Computed values

Formula; Symmetry; Case; Functional; Result; experiment
PtS2; -; free-standing 2D crystal; PBEsol; electron affinity 4.60 eV; -
ScAlN2; R-3m; +1.2% biaxial strain in the (10-10) plane; PBE; (10-10) out-of-plane strain -0.603 %; -
double perovskite Sr2AlSbO6; -; +2.25% [110] uniaxial strain; PBE; "calculated density 5.672 g/cm^3; mean nearest-neighbor separation 2.111 Å; shortest O–neighbor distance in the first coordination shell 1.907 Å; longest O–X distance (X = first-shell neighbor) 2.008 Å; avg. transverse strain εT -0.460 %"; -
cuprite (Cu2O); -; -0.75% isotropic strain within the (001) plane; PBE0; computed direct band gap 2.858 eV; unstrained Cu2O (Pn-3m): band gap 2.0 eV (bulk)